KAlSe2 (space group C2/c)
functional: r²SCAN+rVV10
hole effective mass m_h* at 3° to the [10−1] axis: 0.72 m₀
hole effective mass m_h* at 20° to the [101] axis: 1.8 m₀
m_h* along b: 5.0 m₀

Ag3(AsF6)Br2 (space group C2/m)
functional: r²SCAN
VB1–VB2 splitting: 0.24 eV

Hf6PdC4 (space group Cmcm)
functional: r²SCAN
principal EFG component V_zz at the Pd site: -15.0 ×10²¹ V/m²
asymmetry parameter of the electric field gradient at Pd: 0.34
modulus of the palladium nuclear quadrupole coupling e²Qq/h: 240 MHz
max. NQR freq. (Pd): 70.4 MHz

K4Ba2GeP4 (space group Cc)
functional: r²SCAN+rVV10 shifted to the HSE06 gap
n(0): 2.56
ε_∞: 6.56
n at 589 nm: 2.85
Δn (long-wavelength limit): 0.080
optical anisotropy Δn (589 nm): 0.130
direct absorption edge (α = 1 μm⁻¹): 1.44 eV

C7H7I2N (space group Pbcn)
functional: r²SCAN+rVV10
E_form: 0.0 eV atom⁻¹

Ti4WRu5 (space group P4/mmm)
functional: r²SCAN
unscreened Drude plasma frequency ħω_p: 4.10 eV
lowest bare plasma energy over all polarisations: 2.71 eV
first (lowest) plasmon energy: 11.03 eV
absorptance averaged over the solar spectrum in the opaque limit: 41 %
visible transmittance T_vis at a film thickness of 10 nm: 11 %
spectral width of the indefinite-permittivity range: 0.00 eV

CsCoF6 (space group C2/m)
functional: r²SCAN+U
average Bader volume of Cs: 35.7 Å^3
average Bader volume of Co: 5.7 Å^3
average Bader volume of F: 15.7 Å^3

NaLaGa4S8 (space group Fddd)
functional: r²SCAN shifted to the HSE06 gap
direct absorption edge (α = 1 μm⁻¹): 3.85 eV
theoretical absorption edge offset above E_g: 0.63 eV
direct absorption edge (α = 10 μm⁻¹): 4.23 eV
optical absorption coefficient for vertical transitions at a wavelength of 589 nm: 0.00 per μm
ideal solar conversion efficiency of a 0.5 micron thick PV cell without phonon-assisted absorption: 0.3 %